Calculated properties

Crystal & Symmetry & Method & ρ(300 K) for 8 nm × 8 nm wire [uOhm cm] \\
\hline
tetragonal YbRu$_{2}$P$_{2}$ & I4/mmm & PBEsol & 17.2 \\
tetragonal Ca$_{3}$Cd$_{2}$In & P4/mmm & PBEsol & 23.0 \\